First-principles data

Compound  Space group  System  Method  Remark  Result
WZnO2  R-3m, rhombohedral  -  DFT (LDA)  -  average DOS within approximately ±0.2 eV of the Fermi level 0.425 states/eV per atom; Fermi-surface average of v_F 5.816 10⁵ m/s
Co2PtNi3  P3m1, trigonal  -1.2% (0001) biaxial strain  PBEsol+DMFT  -  largest long-lived d-shell local moment in the paramagnetic state 1.164 Bohr magnetons; max. instantaneous d moment 1.737 Bohr magnetons; mass enhancement factor 2.617
Ag7Ga2  P-3m1, trigonal  uniaxial ε_[0001] = +2%, ε_⊥ = 0  r²SCAN-L  doubtful  energy difference ΔE with respect to the unstrained lattice 2.731 meV atom⁻¹
Sn2S3Se  P-1, triclinic  -  DFT (LDA)  -  calculated energy gap 0.96 eV
TaRh3B  Pm-3m, cubic  -  DFT (LDA)  -  average DOS within approximately ±0.2 eV of the Fermi level 1.332 states/eV per atom
LuIn2  P6/mmm, hexagonal  -  DFT (r2SCAN)  -  wavenumber of the lowest-lying optical phonon at the Brillouin zone centre (negative if imaginary) 34.35 cm-1
K2Ta2Se3S  P3m1, trigonal  -  MS-B86bl  doubtful  electron effective mass m* 0.75 m_0
Zn2Fe3Ge  R-3m, rhombohedral  up-up-down spin configuration  DFT (r2SCAN)  -  net magnetization 0.35 Bohr magnetons per atom